Computed values

When Gd2Ir3Si5 in Ibam, orthorhombic is calculated with PBE+U, the volume per atom is 16.9 Å3/atom.
When AlInGa4P4As2 in Cm, monoclinic ((100) in-plane biaxial strain of -2%) is calculated with r2SCAN, the orientationally averaged effective hole mass (harmonic average) is 0.234 m0.
We ran LAK on Sr2ScNbO6 in I4/m, tetragonal (uniaxial strain ε = +3% along [100]) and found that its calculated direct gap E_g,dir is 3.465 eV.
When Al2O3 in Pna21 (+2.4% biaxial strain in the (010) plane, other dimensions held) is calculated with r2SCAN, the strain energy E_s is 15.46 meV per atom and the mean in-plane stress (negative in compression) is 11.36 GPa.